First-principles data

We ran AM05 on AuFeI4 (I-4) (remark: not the ground state) and found that its c13 is 9.06 GPa, its c33 is 15.20 GPa, its c44 is 7.63 GPa, its largest local magnetic moment (spin contribution) is 3.467 Bohr magnetons, its Poisson's ratio (Voigt–Reuss–Hill average) is 0.305 and its longitudinal wave speed cL in a polycrystal is 1.645 km/s.
We ran HSE06 on Er2In2S (R-3m) and found that its density of electronic states g(E) within roughly 0.2 eV on either side of the Fermi level is 1.112 states/eV per atom, its spin polarization near the Fermi level is -74.11 % and its largest local magnetic moment (spin contribution) is 2.142 Bohr magnetons.